First-principles data

1. Z-phase TaCrN (space group P4/nmm), -0.75% biaxial strain in the (001) plane: r2SCAN lattice parameter a 2.972 Å, lattice parameter c 7.406 Å, mass per unit volume 12.54 g/cc, average nearest-neighbour interatomic distance 2.104 Å, minimum distance from Ta to its nearest neighbors 2.133 Å, longest center-to-vertex distance in the Ta coordination polyhedron 2.329 Å
2. SrAl$_{2}$Te$_{4}$ (space group I422, #97), -0.75% (001) biaxial strain: r2SCAN lattice parameter a 8.338 Å, lattice parameter c 6.737 Å, mass per unit volume 4.623 g/cc, average nearest-neighbour interatomic distance 2.759 Å, minimum distance from Sr to its nearest neighbors 3.519 Å, longest center-to-vertex distance in the Sr coordination polyhedron 3.519 Å
3. ZrAgGa$_{2}$ (space group P4/mmm, #123): r2SCAN lattice parameter a 4.213 Å, lattice parameter c 3.946 Å, mass per unit volume 8.028 g/cc, average nearest-neighbour interatomic distance 2.886 Å
4. γ''-NbNi$_{3}$ (space group I4/mmm, #139), +1% [110] uniaxial strain: r2SCAN lattice parameter a 3.621 Å, lattice parameter c 7.382 Å, mass per unit volume 9.228 g/cc, average nearest-neighbour interatomic distance 2.546 Å, minimum distance from Ni to its nearest neighbors 2.546 Å, longest center-to-vertex distance in the Ni coordination polyhedron 2.585 Å [measured: unstrained NbNi3 (γ'' (body-centred tetragonal), I4/mmm): a = 3.624, c = 7.406 Å]
5. Pb$_{4}$SnTe$_{5}$ (space group R$\bar{3}$m, #166): r2SCAN lattice parameter a 4.597 Å, lattice parameter c 56.35 Å, mass per unit volume 7.659 g/cc, average nearest-neighbour interatomic distance 3.244 Å, minimum distance from Te to its nearest neighbors 3.202 Å, longest center-to-vertex distance in the Te coordination polyhedron 3.269 Å
6. Y$_{2}$Sc$_{3}$In$_{2}$N$_{7}$ (space group R3m, #160), -3% (0001) biaxial strain: HSE06 lattice parameter a 3.203 Å, lattice parameter c 56.59 Å, mass per unit volume 6.344 g/cc, average nearest-neighbour interatomic distance 2.272 Å, minimum distance from Sc to its nearest neighbors 2.230 Å, longest center-to-vertex distance in the Sc coordination polyhedron 2.259 Å
7. ScCd$_{3}$AlO$_{6}$ (space group R3m, #160), external pressure of 8 GPa: HSE06 lattice parameter a 3.299 Å, lattice parameter c 44.28 Å, mass per unit volume 6.028 g/cc, average nearest-neighbour interatomic distance 2.023 Å, minimum distance from Al to its nearest neighbors 1.824 Å, longest center-to-vertex distance in the Al coordination polyhedron 1.905 Å
8. Al$_{2}$CO (aluminum monoxycarbide) (space group P$\bar{4}$m2, #115), +1.5% (001) biaxial strain: r2SCAN lattice parameter a 3.321 Å, lattice parameter c 4.044 Å, mass per unit volume 3.051 g/cc, average nearest-neighbour interatomic distance 1.935 Å, minimum distance from C to its nearest neighbors 1.925 Å, longest center-to-vertex distance in the C coordination polyhedron 1.925 Å [measured: unstrained Al2CO (wurtzite, P63mc): density = 3.09 g/cm³ (X-ray density)]